We ran HSE06 on the Fe_Al defect in wurtzite aluminium nitride in P6_3mc (N↑ − N↓ equivalent to 5 μB at q = 0 and 4 μB at q = -1) (remark: such values missed their lab check) and found that its emission width at 0 K (electron capture at charge 0) is 0.58 eV and its emission width at 0 K (hole capture at charge -1) is 0.59 eV.
When the Sn_Ti defect in anatase titania (N↑ − N↓ equivalent to 1 μB at q = +1 and 0 μB at q = 0) is calculated with HISS (remark: such values missed their lab check), the emission width at 0 K (electron capture at charge +1) is 0.64 eV.
We ran DD-r2SCAN on the C_O defect in cassiterite (stannic oxide) (total magnetization (μB): 1 for q = +5, 0 for q = +4, metastable minimum for q = +4) (remark: it has rearranged away from the named sites; one charge is never the lowest (negative U); the same atoms are lower as another defect; an unsure charge correction; such values missed their lab check) and found that its emission width at 0 K (electron capture at charge +5) is 0.38 eV and its emission width at 0 K (hole capture at charge +4) is 0.47 eV.
We ran HSE06 on P on C's site next to a vacancy of C in 4H-SiC in P63mc (on the hexagonal site of C and the quasi-cubic site of C, net spin 0 μB at charge +1 and 1 μB at charge 0) (remark: one charge is never the lowest (negative U); such values missed their lab check) and found that its emission width at 0 K (hole capture at charge 0) is 0.40 eV.
When N on O's site in cubic Y2O3 in Ia-3 (net spin 1 μB at charge +2 and 0 μB at charge +1) is calculated with r2SCAN (remark: one charge is never the lowest (negative U); the spin is unsure; such values missed their lab check), the emission width at 0 K (electron capture at charge +2) is 0.57 eV.
When the Sb_La defect in A-lanthanum(III) oxide (total magnetization (μB): 1 for q = -1, 0 for q = -2, metastable minimum for q = -2) is calculated with HISS (remark: one charge is never the lowest (negative U); the host also self-traps holes; such values missed their lab check), the emission width at 0 K (hole capture at charge -2) is 0.46 eV.
When a Cu dopant on a B site in boron nitride (BN) in F-43m (spin-polarized, total moment 1 μB at charge state -1 and 0 μB at charge state -2) is calculated with r2SCAN (remark: such values missed their lab check), the emission width at 0 K (electron capture at charge -1) is 0.53 eV and the emission width at 0 K (hole capture at charge -2) is 0.52 eV.
We ran HISS on Se on Si's site next to Te on Si's site in diamond cubic Si in Fd-3m (net spin 0 μB at charge +2 and 1 μB at charge +1) (remark: such values missed their lab check) and found that its emission width at 0 K (electron capture at charge +2) is 0.06 eV and its emission width at 0 K (hole capture at charge +1) is 0.07 eV.
We ran DD-r2SCAN on the Bi_Ga defect in beta-gallia in C2/m (Ga site with O coordination number 6 and average bond distance 2.00 Å, supercell moment 0 μB for charge +2, 1 μB for charge +1) (remark: the host also self-traps holes; such values missed their lab check) and found that its emission width at 0 K (hole capture at charge +1) is 0.58 eV.
When the N_O defect in rhombohedral lanthanum aluminum oxide (N↑ − N↓ equivalent to 2 μB at q = +1 and 1 μB at q = 0) is calculated with HISS (remark: one charge is never the lowest (negative U); the spin is unsure; such values missed their lab check), the emission width at 0 K (electron capture at charge +1) is 0.54 eV and the emission width at 0 K (hole capture at charge 0) is 0.51 eV.
We ran HISS on the Ta_Hf–H_i pair in hafnium zirconate (HfZrO4) in Pc (total magnetization (μB): 1 for q = +1, 0 for q = 0, metastable minimum for q = +1) (remark: one charge is never the lowest (negative U); a lower electronic state was found; one vibration describes it poorly; the host also self-traps holes; such values missed their lab check) and found that its emission width at 0 K (hole capture at charge 0) is 0.59 eV.
We ran DD-r2SCAN on the W_In–V_Zn pair in indium gallium zinc oxide (InGaZnO4) in P2/m (cation-ordered model, 6-fold O-coordinated In site, mean neighbour distance 2.19 Å, spin moment 1 μB at charge +2 and 0 μB at charge +1) (remark: such values missed their lab check) and found that its emission width at 0 K (electron capture at charge +2) is 0.47 eV.
When the V_As defect in zinc-blende aluminium arsenide (N↑ − N↓ equivalent to 1 μB at q = 0 and 0 μB at q = -1) is calculated with HISS (remark: one charge is never the lowest (negative U); such values missed their lab check), the emission width at 0 K (hole capture at charge -1) is 0.24 eV.
When the Ca_Ga–Si_Ga pair in wurtzite gallium(III) nitride (N↑ − N↓ equivalent to 1 μB at q = +1 and 0 μB at q = 0) is calculated with HISS (remark: such values missed their lab check), the emission width at 0 K (electron capture at charge +1) is 0.44 eV.
When the Ta_Ga defect in cubic gallium(III) phosphide (N↑ − N↓ equivalent to 2 μB at q = 0 and 1 μB at q = -1) is calculated with DD-r2SCAN (remark: the spin is unsure; such values missed their lab check), the emission width at 0 K (hole capture at charge -1) is 0.12 eV.
We ran HSE06 on Cu on Ge's site in rutile GeO2 in P42/mnm (net spin 2 μB at charge -1 and 1 μB at charge -2) (remark: such values missed their lab check) and found that its emission width at 0 K (hole capture at charge -2) is 0.58 eV.
We ran HSE06 on C on Si's site next to Ti on Si's site in β-Si3N4 in P63/m (net spin 0 μB at charge 0 and 1 μB at charge -1, in a metastable form at charge 0) (remark: such values missed their lab check) and found that its emission width at 0 K (electron capture at charge 0) is 0.58 eV and its emission width at 0 K (hole capture at charge -1) is 0.57 eV.
We ran DD-r2SCAN on Bi on Hf's site in HfSiO4 in I41/amd (net spin 1 μB at charge 0 and 0 μB at charge -1) (remark: such values missed their lab check) and found that its emission width at 0 K (electron capture at charge 0) is 0.63 eV and its emission width at 0 K (hole capture at charge -1) is 0.57 eV.
When the C_O defect in baddeleyite (zirconium oxide) (O site surrounded by 3 Zr atoms averaging 2.09 Å away, m_tot(q = +2) = 2 μB, m_tot(q = +1) = 1 μB, q = +2 not in its ground-state configuration) is calculated with HISS (remark: one charge is never the lowest (negative U); such values missed their lab check), the emission width at 0 K (electron capture at charge +2) is 0.53 eV.
When the Re_In defect in cubic indium(III) phosphide in F-43m (N↑ − N↓ equivalent to 1 μB at q = +1 and 0 μB at q = 0) is calculated with DD-r2SCAN (remark: such values missed their lab check), the emission width at 0 K (electron capture at charge +1) is 0.12 eV and the emission width at 0 K (hole capture at charge 0) is 0.11 eV.
When the Pd_C defect in carbon (C) in Fd-3m (N↑ − N↓ equivalent to 2 μB at q = 0 and 3 μB at q = -1) is calculated with HSE06 (remark: the spin is unsure; such values missed their lab check), the emission width at 0 K (electron capture at charge 0) is 0.20 eV and the emission width at 0 K (hole capture at charge -1) is 0.22 eV.
When the Ir_Zn defect in wurtzite zinc(II) oxide in P6_3mc (N↑ − N↓ equivalent to 0 μB at q = +3 and 1 μB at q = +2) is calculated with DD-r2SCAN (remark: such values missed their lab check), the emission width at 0 K (electron capture at charge +3) is 0.48 eV.
When the Ru_i defect in ZB gallium(III) arsenide (N↑ − N↓ equivalent to 0 μB at q = +2 and 1 μB at q = +1) is calculated with HISS (remark: such values missed their lab check), the emission width at 0 K (electron capture at charge +2) is 0.13 eV.
When C on Al's site next to a vacancy of O in alpha-Al2O3 in R-3c (net spin 0 μB at charge +3 and 1 μB at charge +2, in a metastable form at charge +3) is calculated with DD-r2SCAN (remark: one charge is never the lowest (negative U); such values missed their lab check), the emission width at 0 K (hole capture at charge +2) is 0.98 eV.